Simulation summary

With r2SCAN+rVV10, we obtain for the ligand transfer Cl* + Al(CH3)3 → CH3* + AlCl(CH3)2, which hands CH3 to a top Hf atom (originally bonded to 4 O and 3 Cl) on chlorinated monoclinic HfO2(-111), with 9.2 Cl per nm² (1.31 nm² cell) (remark: includes the strain of a crowded layer) an interatomic C-Hf distance in the activated complex (bond made by the reaction) of 2.37 Å, an interatomic Al-Cl distance in the activated complex (bond made by the reaction) of 2.27 Å, a r(Al-C) at the TS, bond broken of 2.23 Å, a Cl-Hf interatomic distance at the saddle point, shorter of two bonds the reaction breaks of 3.13 Å, a Cl-Hf distance at the transition state, a bond that the reaction breaks, longer of two of 3.68 Å and a minimum possible magnitude of the TS imaginary frequency of 49 cm-1.
With rev-vdW-DF2, we obtain for an ordered monolayer of the alcohol C4H10O (R-OH → RO* + H*, R = butyl, H* on a surface anion) on bare α-Al2O3(0001) (remark: this kind of calculation missed its lab check; at one density or more, protons moved, so the layer isn't quite the equation's product; at one density or more, a surface atom has sunk, which raises the work function, and another form may be as low) an energetically most favorable coverage on a per-molecule basis (out of 2.56, 3.41 and 5.11) of 2.56 molecules/nm².